Calculated properties

Q: What does DFT (r2SCAN) give for a neutral missing rhodium atom (v_Rh) in tetragonal RhPdZnAl [#99] (Rh-rich)?
A: The formation energy of the unrelaxed defect is 2.18 eV and the total magnetic moment change ΔM is 0.0 Bohr magnetons.

Task: estimate the r²SCAN+rVV10 with HSE06 band edges result for a fluorine-on-sulfur substitution (F_S) in orthorhombic YGaS3 [#40] (site 4b at 0.25 0.39 0.71, in the growth that favours it most).
Answer: formation energy at the VBM for charge state +1 -0.26 eV, formation energy at the VBM for charge state 0 1.62 eV and formation energy at the VBM for charge state -1 3.64 eV

Task: estimate the r²SCAN+rVV10 with HSE06 band edges result for a missing mercury atom (v_Hg) in monoclinic Mg2HgTe3 [#9] (in the growth that favours it most) (remark: further charges may be stable).
Answer: formation energy at the VBM for charge state +2 1.37 eV, formation energy at the VBM for charge state +1 2.43 eV, formation energy at the VBM for charge state 0 2.16 eV, formation energy at the VBM for charge state -1 2.50 eV and formation energy at the VBM for charge state -2 3.51 eV

Q: What does r²SCAN with HSE06 band edges give for a lithium-on-calcium substitution (Li_Ca) in cubic CaF2 (in the growth that favours it most)?
A: The formation energy at the VBM for charge state +2 is 2.44 eV, the formation energy at the VBM for charge state +1 is 1.99 eV, the formation energy at the VBM for charge state 0 is 2.48 eV and the formation energy at the VBM for charge state -1 is 3.96 eV.